Computed values

DFT-r2SCAN predicts that TiRh3Al2 (P4/mmm) has a ρλ along the worst axis of 37.4 ×10⁻¹⁶ Ω m². DFT-r2SCAN predicts that Sr3Cu4Zn2 (C2/m) has a ρλ along the worst axis of 33.3 ×10⁻¹⁶ Ω m². DFT-r2SCAN predicts that TeTi (I41md) has a ρλ along the worst axis of 322 ×10⁻¹⁶ Ω m². DFT-r2SCAN gives CaPt2Si3 (C2/m) a ρλ along the worst axis of 108 ×10⁻¹⁶ Ω m². DFT-r2SCAN predicts that Ga3Mg2Ni4 (Cmce) has a ρλ along the worst axis of 16.9 ×10⁻¹⁶ Ω m². DFT-r2SCAN predicts that LaPRh2Sn (P4/nmm) has a ρλ along the worst axis of 29.6 ×10⁻¹⁶ Ω m². DFT-r2SCAN predicts that W3Mo9Ge4 (Pm) has a ρλ along the worst axis of 12.1 ×10⁻¹⁶ Ω m². DFT-r2SCAN gives HfZnZr (I4mm) a ρλ along the worst axis of 22.6 ×10⁻¹⁶ Ω m². DFT-r2SCAN predicts that ordered Mg0.5Zn2.5Au (Immm) has a ρλ along the worst axis of 11.8 ×10⁻¹⁶ Ω m². DFT-r2SCAN gives Mg4Pd (I41/a) a ρλ along the worst axis of 16.7 ×10⁻¹⁶ Ω m². DFT-r2SCAN predicts that Ag2CuPd6 (C2/m) has a ρλ along the worst axis of 16.7 ×10⁻¹⁶ Ω m². DFT-r2SCAN gives V2Fe3Al (Cmmm) a ρλ along the worst axis of 19.1 ×10⁻¹⁶ Ω m². r2SCAN+rVV10 predicts that As2BiTeY4 (P2/m) has a ρλ along the worst axis of 32.3 ×10⁻¹⁶ Ω m². DFT-r2SCAN gives Mn3Co2RuAs3 (Amm2) a ρλ along the worst axis of 27.5 ×10⁻¹⁶ Ω m² and a transport spin polarization P_t of 10 %. DFT-r2SCAN predicts that FeMn2Pd5 (I4/mmm) has a ρλ along the worst axis of 18.7 ×10⁻¹⁶ Ω m² and a transport spin polarization P_t of -1 %. DFT-r2SCAN predicts that AsCNbV (P63mc) has a ρλ along the worst axis of 14.1 ×10⁻¹⁶ Ω m².